Compound, System, Method, Remark, Ground-state intrinsic atomic orbital charge q_IAO of Si [e]
m-HfO2(001) on a-SiO2, Si atom (bonded to 4 O at 1.59 to 1.74 Å; 0.0 Å from the defect's centre; 0.6 Å into the amorphous SiO2 from the interface) at a regular Si atom (as a self-trapping site) (charge +2; 0.6 Å into the amorphous SiO2 from the interface) in a stack, HSE, one small model of the interface, 1.78
nitrided 4H-SiC/SiO2 stack with (0001) and (000-1) interfaces, Si atom (bonded to 4 O at 1.59 to 1.89 Å; 2.7 Å from the defect's centre; 5.9 Å into the amorphous SiO2 from the interface at the Si face (0001) of 4H-SiC) at an O vacancy (charge +2; 4.3 Å into the amorphous SiO2 from the interface at the C face (000-1) of 4H-SiC) in a stack, HSE, one small model of the interface; atoms move off their sites, 1.85
Si(001) with an overlayer of SiO2, Si atom (bonded to 1 P at 2.29 Å and 3 Si at 2.33 to 2.36 Å; bonded to the added P; 2.5 Å into the Si from the interface) at a Si dangling bond (backed by two Si and one O) with P in place of the Si (charge 0; 1.1 Å into the Si from the interface) in a stack, HSE, one small model of the interface, -0.03
SiO2 on the polar faces of GaN, Si atom (bonded to 3 O at 1.62 to 1.65 Å and 1 Ga at 2.48 Å; 1.7 Å from the defect's centre; 1.7 Å into the amorphous SiO2 from the interface at the Ga face (0001) of GaN) at an O vacancy (charge 0; 0.7 Å into the amorphous SiO2 from the interface at the Ga face (0001) of GaN) in a stack, HSE, one small model of the interface, 1.45
HfO2 on Si(001), Si atom (bonded to 1 P at 2.33 Å and 3 Si at 2.37 to 2.42 Å; bonded to the added P; 1.6 Å into the Si from the interface) at a Si dangling bond (backed by two Si and one O) with P in place of the Si (charge 0; 0.4 Å into the Si from the interface) in a stack, HSE, one small model of the interface, -0.03
Si(111) with an overlayer of Si3N4, Si atom (bonded to 4 N at 1.69 to 1.90 Å; 3.3 Å from the defect's centre; 1.4 Å into the amorphous Si3N4 from the interface) at an N vacancy (charge +1; 1.2 Å into the amorphous Si3N4 from the interface) in a stack, HSE, one small model of the interface; atoms move off their sites, 1.46
orthorhombic Hf0.5Zr0.5O2(100) slab supported on non-crystalline SiO2, Si atom (bonded to 3 O at 1.61 to 1.62 Å and 1 Si at 2.33 Å; 1.2 Å from the defect's centre; 5.7 Å into the amorphous SiO2 from the interface) at an O vacancy (charge 0; 5.8 Å into the amorphous SiO2 from the interface) in a stack, HSE, one small model of the interface; the alloy is an ordered stand-in, 1.43
Si(001) with an overlayer of Si4O5N2, "Si atom (bonded to 1 O at 1.61 Å, 2 N at 1.74 to 1.76 Å and 1 Cl at 2.04 Å; bonded to the added Cl; 1.8 Å into the amorphous Si4O5N2 from the interface) at a Si dangling bond (backed by two N and one O) with added Cl (charge 0; 2.3 Å into the amorphous Si4O5N2 from the interface) in a stack", HSE, one small model of the interface, 1.49
SiO2 on Si0.75Ge0.25(110) pseudomorphic to Si, Si atom (bonded to 3 O at 1.58 to 1.62 Å and 1 Cl at 2.00 Å; bonded to the added Cl; 4.2 Å into the amorphous SiO2 from the interface) at a Si dangling bond (backed by three O) with added Cl (charge 0; 4.6 Å into the amorphous SiO2 from the interface) in a stack, HSE, one small model of the interface, 1.68
SiO2 on the Si3N4 substrate, Si atom (bonded to 1 O at 1.62 Å and 3 N at 1.68 to 1.77 Å; bonded to the added O; 2.2 Å into the amorphous Si3N4 from the interface) at interstitial O (charge 0; 2.4 Å into the amorphous Si3N4 from the interface) in a stack, HSE, one small model of the interface; atoms move off their sites, 1.59
film of ZrO2 on SiO2-covered Si(001), Si atom (bonded to 1 O at 1.65 Å and 3 Si at 2.38 to 2.49 Å; 1.3 Å from the defect's centre; 0.4 Å into the Si from the Si/SiO2 interface at the channel's upper face) at an O vacancy (charge 0; 0.1 Å into the amorphous SiO2 from the Si/SiO2 interface at the channel's upper face) in a stack, HSE, one small model of the interface, 0.56